First-principles data

Compound & Symmetry & Case & Functional & Result \\
\hline
AgCuGa & P-6m2 & - & r2SCAN+D3(BJ) & calculated E_g 0.00 eV \\
YAlF6 & Fm-3m & - & DFT (PBEsol) & Hill-averaged shear modulus G_H 42.85 GPa; E_VRH 112.1 GPa; elastic stiffness c11 247.6 GPa; elastic stiffness c12 22.42 GPa; elastic stiffness c44 19.41 GPa \\
TiW3CN3 & Amm2 & - & DFT (PBEsol) & volume 9.9 Å^3/atom \\
LuScB2O6 & R-3 & uniaxially strained by +1% along [0001], zero transverse strain & DFT (PBEsol) & energy difference ΔE with respect to the unstrained lattice 0.610 meV atom⁻¹; longitudinal stress in uniaxial tension (+) or compression (−) 1.844 GPa \\